Computed values

## 4-layer stack of BN in Ab Ca Bc Cb stacking, anion positions in capital letters, lowest atomic plane first
rev-vdW-DF2 results
remark: not checked against measurements
spacing between the facing atomic planes of layers 1 and 2 (from the bottom): 3.273 Å
spacing between the facing atomic planes of layers 2 and 3 (from the bottom): 3.260 Å
spacing between the facing atomic planes of layers 3 and 4 (from the bottom): 3.285 Å

## 4L-MoS2 in the AbA-BcB-CbC-BaB configuration, anion positions in capital letters, lowest atomic plane first
rev-vdW-DF2 results
remark: not checked against measurements
spacing between the facing atomic planes of layers 1 and 2 (from the bottom): 3.018 Å
spacing between the facing atomic planes of layers 2 and 3 (from the bottom): 3.040 Å
spacing between the facing atomic planes of layers 3 and 4 (from the bottom): 3.019 Å

## few-layer WS2 (N = 6, stacking order AbA BcB AbA BcB AbA BcB), anion positions in capital letters, lowest atomic plane first
rev-vdW-DF2 results
remark: not checked against measurements
spacing between the facing atomic planes of layers 1 and 2 (from the bottom): 3.051 Å
spacing between the facing atomic planes of layers 2 and 3 (from the bottom): 3.051 Å
spacing between the facing atomic planes of layers 3 and 4 (from the bottom): 3.051 Å
spacing between the facing atomic planes of layers 4 and 5 (from the bottom): 3.051 Å
spacing between the facing atomic planes of layers 5 and 6 (from the bottom): 3.052 Å

## a 6-layer stack of H-MoTe2 in AbA BcB AbA BcB AbA BcB stacking, sites lettered from the bottom, anions in capitals
optB86b-vdW results
remark: not checked against measurements
spacing between the facing atomic planes of layers 1 and 2 (from the bottom): 3.447 Å
spacing between the facing atomic planes of layers 2 and 3 (from the bottom): 3.451 Å
spacing between the facing atomic planes of layers 3 and 4 (from the bottom): 3.451 Å
spacing between the facing atomic planes of layers 4 and 5 (from the bottom): 3.450 Å
spacing between the facing atomic planes of layers 5 and 6 (from the bottom): 3.449 Å

## 5-layer stack of WSe2 in AbA BcB CbC BcB CbC stacking, anion positions in capital letters, lowest atomic plane first
optB86b-vdW results
remark: not checked against measurements
spacing between the facing atomic planes of layers 1 and 2 (from the bottom): 3.198 Å
spacing between the facing atomic planes of layers 2 and 3 (from the bottom): 3.189 Å
spacing between the facing atomic planes of layers 3 and 4 (from the bottom): 3.190 Å
spacing between the facing atomic planes of layers 4 and 5 (from the bottom): 3.189 Å

## three-layer MoS2/WS2/WS2 vdW heterostack with MoS2 at the bottom and stacking order AbA-CaC-AcA, sites labeled bottom to top, uppercase for anions and lowercase for cations, strained to the same lattice parameter
r²SCAN+rVV10 results
remark: not checked against measurements
spacing between the facing atomic planes of layers 1 and 2 (from the bottom): 3.111 Å
spacing between the facing atomic planes of layers 2 and 3 (from the bottom): 3.135 Å

## 3-layer stack of InSe in AbbA CaaC AccA stacking, anion positions in capital letters, lowest atomic plane first
DFT-LDA results
remark: not checked against measurements
spacing between the facing atomic planes of layers 1 and 2 (from the bottom): 2.868 Å
spacing between the facing atomic planes of layers 2 and 3 (from the bottom): 2.948 Å

## a stack of MoSe2, WSe2 and WSe2 (bottom to top) in AbA CaC AbA stacking, sites lettered from the bottom, anions in capitals, strained to a common lattice
DFT-LDA results
remark: not checked against measurements
spacing between the facing atomic planes of layers 1 and 2 (from the bottom): 3.058 Å
spacing between the facing atomic planes of layers 2 and 3 (from the bottom): 3.086 Å